1. B2 NiZn: r²SCAN bulk modulus 171 GPa
2. Ti2Pd8As (space group Immm): r²SCAN formation energy per atom -0.5 eV atom⁻¹
3. Mn3O4F2 (space group P2_1/c): r²SCAN+U stiffness matrix element C46 -22.7 GPa
4. La12Ru6Bi (space group Im-3): r²SCAN La 5d orbital occupancy per atom 2.1, occupied La 5d band center relative to the Fermi level -1.67 eV, La 4f orbital occupancy per atom 0.2, occupied La 4f band center relative to the Fermi level -1.44 eV, Ru 4d orbital occupancy per atom 7.4, occupied Ru 4d band center relative to the Fermi level -1.93 eV
5. ZrIn2Al (space group I4/mmm): r²SCAN (remark: metallic, and in good metals electrons carry most of the heat) Wiedemann–Franz electronic thermal conductivity at room temperature 63 W/(m·K), ratio of bulk to shear moduli (K/G) 1.43, longitudinal elastic wave velocity (vl) 5.07 km/s, shear-wave speed cs 3.05 km/s, vm 3.37 km/s, TD 366 K, minimum lattice contribution to the thermal conductivity 0.83 W/(m·K)
6. Na6NpO6 (space group R-3): r²SCAN+U ΔE_hull 0.0 meV/atom, theoretical density 4.34 g/cm³
7. AlB2-type TiB2 (space group P6/mmm): r²SCAN L* value 79, CIELAB a* (+ red, − green) 0.00, b* 5, chroma in the CIE L*a*b* colour space 5
8. Ni8Pd (space group I4/mmm): r²SCAN maximum ρλ over the transport axes 6.21 ×10⁻¹⁶ Ω m², spin polarisation of the current 40 %
9. tantalum pentafluoride (space group Pnma): r²SCAN+rVV10 shifted to the HSE06 gap long-wavelength index of refraction 1.50, ε_inf 2.25, refractive index at 589 nm 1.51, long-wavelength refractive-index anisotropy 0.050, birefringence (λ = 589 nm) 0.053, Vd 66
10. Sc2Rh2O7 (space group Fd-3m): r²SCAN net magnetic moment μ 0.2 μB/atom
11. Na3Ce2AgSe6 (space group C2/m): r²SCAN+rVV10 m*_DOS (electrons) 27 m₀, effective density of states in the conduction band at room temperature 3.5e+21 cm⁻³, E_CB2 − E_CB1 0.00 eV, hole effective mass mp* 3.6 m₀, effective hole mass for density of states calculations 6.5 m₀, NV (300 K) 4.2e+20 cm⁻³
12. CaAu4Al8Si (space group P4mm): r²SCAN L* value 65, CIELAB a* (+ red, − green) 3, b* -17, chroma in the CIE L*a*b* colour space 17